We ran TM on the (010) surface of PtSi2 (Pnnm) (12.0 Å film) (remark: doubtful: it includes the strain energy of another functional's geometry) and found that its surface energy is 1.64 J/m2.
When Fe1 Ir2 W1(100) surface (I4/mmm) (5.7 Å film) is calculated with r2SCAN meta-GGA (remark: doubtful: it includes the strain energy of another functional's geometry), the surface energy is 3.35 J/m2.
We ran PBEsol+D3(BJ) on the (010) surface of SrGaBi (Pnma) (9.7 Å film) (remark: doubtful: it includes the strain energy of another functional's geometry) and found that its surface energy is 0.89 J/m2.
We ran SevenNet-l3i5 (machine-learned potential) on Co1 Ni2 Zn1(10-10) surface (R-3m) (3.6 Å film) and found that its surface energy is 1.63 J/m2.
We ran HSE06 hybrid DFT on Al3 Cu1 Rh2(110) surface (P4/mmm) (8.3 Å film) (remark: doubtful: it includes the strain energy of another functional's geometry) and found that its surface energy is 1.77 J/m2.
When Cu3 Ir1(11-20) surface (R-3m) (3.9 Å film) is calculated with r2SCAN+SOC (remark: doubtful: it includes the strain energy of another functional's geometry), the surface energy is 2.21 J/m2.
We ran DFT-LDA on Au2 Ba1 Si1(110) surface (I41/amd) (9.4 Å film) (remark: doubtful: it includes the strain energy of another functional's geometry) and found that its surface energy is 0.56 J/m2.
When Ca3 N6 Y1 Zr2(010) surface (C2/m) (15.1 Å film) is calculated with r2SCAN+D3(BJ), the surface energy is 2.32 J/m2.
When Ir2 Zr1(001) surface (I41/amd) (6.2 Å film) is calculated with DFT (PBEsol), the surface energy is 2.66 J/m2.
When Ag1 Cu5 Ni1(11-20) surface (R3m) (6.5 Å film) is calculated with EAM (force field), the surface energy is 1.51 J/m2.
We ran HISS on the (001) surface of YCo2In (Pmma) (21.2 Å film) (remark: doubtful: it includes the strain energy of another functional's geometry) and found that its surface energy is 1.11 J/m2.
When Cu1 Ga1 Zr1(100) surface (Pnma) (9.7 Å film) is calculated with HISS (remark: doubtful: it includes the strain energy of another functional's geometry), the surface energy is 2.23 J/m2.
When Au1 Ni1 Pd2(10-10) surface (R-3m) (7.9 Å film) is calculated with EAM (force field), the surface energy is 1.47 J/m2.
We ran rev-vdW-DF2 on the (010) surface of Nb5Al (Cmmm) (20.4 Å film) (remark: doubtful: it includes the strain energy of another functional's geometry) and found that its surface energy is 2.66 J/m2.
When the (010) surface of ZrNiGe (Pnma) (3.9 Å film) is calculated with DFT (PBEsol), the surface energy is 2.12 J/m2.
We ran DFT (PBEsol) on Al1 As3 Ga1 In1(11-20) surface (P3m1) (8.2 Å film) and found that its surface energy is 0.63 J/m2.
We ran DFT (PBEsol) on Pt1 Te5(100) surface (Cmmm) (6.2 Å film) and found that its surface energy is 0.55 J/m2.
We ran TM on Bi1 Cl1 O2 Sr1(010) surface (P21/m) (6.3 Å film) (remark: doubtful: it includes the strain energy of another functional's geometry) and found that its surface energy is 0.62 J/m2.
When In6 La1 Rh4(001) surface (I-42m) (14.9 Å film) is calculated with BEEF-vdW (remark: doubtful: it includes the strain energy of another functional's geometry), the surface energy is 1.05 J/m2.
When Nb5 Ta6(100) surface (C2/m) (11.7 Å film) is calculated with r2SCAN+rVV10 (remark: doubtful: it includes the strain energy of another functional's geometry), the surface energy is 2.97 J/m2.
When Br1 Sb1 Sr2(101) surface (I41/amd) (11.6 Å film) is calculated with WC (remark: doubtful: it includes the strain energy of another functional's geometry), the surface energy is 0.37 J/m2.
We ran r2SCAN meta-GGA on Al2 Cs2 P2 S1(010) surface (C2/m) (4.0 Å film) and found that its surface energy is 0.42 J/m2.
We ran PET-OMAD-S (machine-learned potential) on Au8 Mg2 Pd1(001) surface (C2/m) (6.2 Å film) and found that its surface energy is 1.25 J/m2.
We ran vdW-DF-cx on scheelite YLF(001) surface (10.7 Å film) (remark: doubtful: it includes the strain energy of another functional's geometry) and found that its surface energy is 0.85 J/m2.
When the (110) surface of NbNiCuAl (F-43m) (4.2 Å film) is calculated with r2SCAN meta-GGA, the surface energy is 1.99 J/m2.
When the (100) surface of Pt7Sn3 (C2/m) (22.8 Å film) is calculated with PET-OMat-S (machine-learned potential), the surface energy is 0.78 J/m2.
We ran HSE06 hybrid DFT on Ag4 Co1 Sc5(101) surface (P4/mmm) (9.6 Å film) (remark: doubtful: it includes the strain energy of another functional's geometry) and found that its surface energy is 1.53 J/m2.
We ran DFT-LDA on the (001) surface of Ti6CN3 (P21/m) (8.3 Å film) (remark: doubtful: it includes the strain energy of another functional's geometry) and found that its surface energy is 2.89 J/m2.
When the (100) surface of Pb5Se2Te3 (Immm) (8.9 Å film) is calculated with DFT (PBEsol) (remark: doubtful: the cells may differ in a second way, such as a distortion that only some of them made, so their differences needn't come from the stated change), the surface energy is 0.33 J/m2.
When Ge1 La3 N1(100) surface (P4/mbm) (7.0 Å film) is calculated with r2SCAN meta-GGA, the surface energy is 0.73 J/m2.
We ran r2SCAN meta-GGA on the (100) surface of RhCu (I41/amd) (11.1 Å film) and found that its surface energy is 2.11 J/m2.
When As2 Co1 O6(10-11) surface (P-31m) (9.1 Å film) is calculated with HSE06 hybrid DFT (remark: not the ground state), the surface energy is 0.94 J/m2.